First-principles data

compound, space group, method, remark, mean distance from the Zr site to its 8 nearest neighbours [Å]
ZrSc5Ru8In2, P2/m, r²SCAN, -, 2.757
ZrV2Te4, C2/m, PBEsol, not the ground state, 2.915